Calculated properties

According to transition-state theory on rev-vdW-DF2//r²SCAN+rVV10, the reaction MoO2Cl2 → MoO2Cl2* (between the inhibitors) at a full inhibitor layer of C6H6 (bound by C6H6 → C6H5* + ½ H2; 2.6 per nm²) on bare molybdenum(110) (supercell area 1.54 nm², p_gas = 10 Pa) (remark: not checked against measurements; from a constrained structure, not a true saddle; the inhibitors move aside, over an unknown barrier; the top may be a constrained point on the way into the layer; with estimated vibrations) has a log10 of the rate constant of the reaction from the adsorbed state in s⁻¹ (400 °C) of 8.1.
According to r²SCAN+rVV10, rutile TiO2 with 1 Sn for Ti in 8 formula units ((110) film at -2% biaxial strain, space group C2/m) (remark: not checked against measurements) has a strain energy relative to the stress-free cell of 44.1 meV per formula unit and a mean in-plane stress (positive if tensile) of -12.0 GPa.
At the ωB97M-V//r²SCAN+rVV10 level, 2,4-dimethyl-1,3-pentadiene adsorbed on α-cristobalite SiO2(101) with 4.9 single silanols per nm² (molecular adsorbate, areal density 0.61 nm⁻²) (remark: the same calculation in r2SCAN+rVV10 missed its lab check) shows an adsorption energy (negative if bound) of -0.69 eV.
At the DFT-PBEsol level, the band of the wag of NH2 bonded to two Ru (one mode per cell) at the reacting site after the step NH3 → NH2* + H* (NH3 dissociates at a bond to H) on bare Ru(0001) (1.0 nm² cell) (remark: such values missed their lab check in r2SCAN+rVV10; the product may have lower forms) shows a harmonic wavenumber of 712 cm-1.
At the DFT-HSE06 level, interstitial Au in monoclinic HfO2 in P21/c (charge 0, spin 1/2, about C1 symmetry, nucleus: O with 3 Hf at 2.08 to 2.12 Å, 2.65 Å from the atom with the most spin) (remark: this charge is never the stable one) shows a net p spin on the atom (in its PAW sphere) of 0.021 electrons.
At the PBE0-D3(BJ)//ωB97X-D3(BJ) level, the gas-phase dissociative electron attachment e⁻ + Si2HCl5 → SiHCl2SiCl2⁻ + Cl (parent molecule: pentachlorodisilane) (remark: not checked against measurements) shows a thermochemical threshold energy at 0 K of 1.62 eV.
At the DD-RSH-CAM level, Sb on As's site in As2Se3 in C2/m (on the 4i site with 3 Se neighbours at a mean 2.47 Å) (remark: this method missed its lab check) shows an only stable charge of 0.00 e.
According to r²SCAN + spin-orbit coupling, LaSn in Cmcm (r²SCAN geometry, c < a < b setting) has a product ρλ of resistivity and mean free path (constant mean free path, along a) of 84.1 ×10⁻¹⁶ Ω m², a product ρλ of resistivity and mean free path (constant mean free path, along b) of 37.9 ×10⁻¹⁶ Ω m², a product ρλ of resistivity and mean free path (constant mean free path, along c) of 11.2 ×10⁻¹⁶ Ω m² and a product ρλ of resistivity and mean free path (constant mean free path, from the conductivity's mean over directions) of 23.5 ×10⁻¹⁶ Ω m².
At the DFT-HSE06 level, an interstitial O2 molecule in a-InGaO with In:Ga = 3:1 (at a site beside a void where it rests at charge 0 as a triplet O2 molecule, with O bonded to In at 2.64 Å, and O bonded to In at 2.51 Å, In at 2.51 Å) (remark: a learned potential made the glass; not checked against measurements, and a related check on crystals missed; one site in one model; includes a lasting rearrangement of the glass) shows a transition level below conduction band (0/-2) of 0.78 eV, a transition level below conduction band (0/-1) of 1.29 eV and a transition level below conduction band (-1/-2) of 0.28 eV.
At the RPBE//rev-vdW-DF2 level, the reaction Ni(Me-amd)2* → Ni(Me-amd)* + Me-amd* on Al/Ni-terminated NiAl(110) precovered with 4.9 CN per nm² (1.64 nm² cell, Me-amd: N,N'-dimethylacetamidinate) (remark: the saddle has no imaginary mode on a rigid slab; the barrier may be too low, as DFT didn't follow the whole path) shows a reverse activation barrier from the separately adsorbed products of 1.58 eV and an energy of the transition state relative to the gas-phase reactant of -0.13 eV.
At the LAK on r²SCAN geometries level, an In atom (bonded to 5 O at 2.03 to 2.40 Å) in amorphous InGaZnO_x (In/Ga/Zn molar ratio 3/1/2) (quenched structure 1, no defects) (remark: such values missed their lab check, which had only other elements; a learned potential made the glass) shows a quadrupole coupling C_Q of ¹¹⁵In of -355 MHz.
At the DD-RSH-CAM level, interstitial Zn in hexagonal La2O3 in P-3m1 (remark: a lower state may be missing; r2SCAN misplaces the host's 4f levels; the host's gap may be too wide; this method missed its lab check) shows a transition level above valence band (+2/0) of 4.54 eV, a transition level below conduction band (+2/0) of 1.74 eV, a transition level above valence band (0/-1) of 5.15 eV, a transition level below conduction band (0/-1) of 1.13 eV, a transition level above valence band (-1/-3) of 5.31 eV and a transition level below conduction band (-1/-3) of 0.98 eV.